B3LYP-D4/C-PCM with 12 explicit outer waters gives aqueous [Cu(H2O)6]²⁺ (octahedral, doublet) a mean bond length from Cu to water of 2.157 Å, a mean number of hydrogen bonds donated to the outer waters of 12 and a mean number of hydrogen bonds accepted from the outer waters of 4.3.